{"compound": "L12 Pt3Er", "system": "(211) surface plane", "method": "r²SCAN", "surface energy [J/m²]": 2.03}
{"compound": "tetragonal Ir8Ca3Ge4As4", "space_group": "P4/mmm", "method": "PBEsol", "magnetic moment [μB per atom]": 0.00}
{"compound": "CaGe", "space_group": "Cmcm", "method": "r²SCAN", "surface energy of the lowest termination of the easiest face [J/m²]": 0.70, "work function of the lowest termination of the easiest face [eV]": 3.41}
{"compound": "Ti2Pt2PbSn", "space_group": "P-4m2", "system": "(111) surface", "method": "r²SCAN+rVV10", "remark": "may be polar", "surface energy [J/m²]": 1.97}
{"compound": "tetragonal GdBa2O3F", "space_group": "P4/nmm", "method": "r²SCAN", "magnetic moment [μB per atom]": 0.00}
{"compound": "Co4SbTe7", "space_group": "P3m1", "method": "r²SCAN+rVV10", "volume [Å³ per atom]": 22.2}
{"compound": "orthorhombic WCoBe intermetallic", "space_group": "Imma", "method": "r²SCAN", "shear modulus [GPa]": 139, "Young's modulus [GPa]": 350}
{"compound": "tetragonal Au2Ir3OsZrSc4K", "space_group": "P4mm", "method": "PBEsol", "magnetic moment [μB per atom]": 0.00}
{"compound": "monoclinic TcMo11Zr5SbO48", "space_group": "Cm", "method": "r²SCAN+rVV10", "volume [Å³ per atom]": 15.2}
{"compound": "CaPtAl", "space_group": "Pnma", "system": "(112) surface", "method": "r²SCAN", "surface energy [J/m²]": 1.05}
{"compound": "YOs2B2", "space_group": "P4/nmm", "method": "r²SCAN", "magnetic moment [μB per atom]": 0.00}
{"compound": "trigonal SrMg2F6 (strontium magnesium fluoride)", "space_group": "P-31m", "method": "EOM-CCSD", "mean energy of the F centre's absorption band by EOM-CCSD [eV]": 4.67, "photon energy of the lowest part of the F centre's band by EOM-CCSD [eV]": 4.25, "splitting of the F centre's band by EOM-CCSD [eV]": 0.85}